1. thermal ALD of Ru on Ru(0001) from Ru3(CO)12, then O3, doses: 10 Pa for 2 s then 100 Pa for 10 s, with 5 s purges: a mean-field microkinetic model on r²SCAN+rVV10//rev-vdW-DF2 (worse than guessing on published processes) (remark: this model missed its lab check; the model has no sink for the precursor's carbon, so any that stays limits growth; unlimited, CVD-like growth from an endless supply of gas, with solid C favoured) net Ru growth per cycle (300 °C) 22000 atoms/nm², net Ru growth per cycle (400 °C) 220000 atoms/nm²
2. RuSi thermal ALD (RuF5/purge/SiH3Cl/purge) on RuSi(110) (CsCl-type, Ru/Si-terminated), doses: 10 Pa for 2 s then 100 Pa for 10 s, with 5 s purges: a mean-field microkinetic model on RPBE//rev-vdW-DF2 (worse than guessing on published processes) (remark: this model missed its lab check; some by-products' volatility is assumed; saturation is unsure, as dense layers rebuild the surface; self-limited growth, off the film's composition) net Ru growth per cycle (200 °C) 3.1 atoms/nm², net Si growth per cycle (200 °C) 4.7 atoms/nm²